Computed values

With HSE06 with spin–orbit coupling, we obtain for electrons in SrP2O6 in P21/c a maximum power factor per unit relaxation time (PF/τ) at 300 K of 2.9 ×10¹⁰ W/(m K² s), a maximum power factor per unit relaxation time (PF/τ) at 600 K of 8.5 ×10¹⁰ W/(m K² s) and a maximum power factor per unit relaxation time (PF/τ) at 900 K of 16 ×10¹⁰ W/(m K² s).